Computed values

alpha-cristobalite SiO2 (101) surface carrying 4.9 × 10¹⁴ single silanols/cm², band of the O-H stretch of weakly hydrogen-bonded OH bonded to Si (the lower in wavenumber of 2 such; 2 modes per cell) at the reacting site before the step Mo(CO)6 → Mo(CO)5* + CO, 1.6 nm² cell | r2SCAN+rVV10 (remark: not checked against measurements) | infrared intensity I⊥ (per cell, field perpendicular to the surface plane): 34 km/mol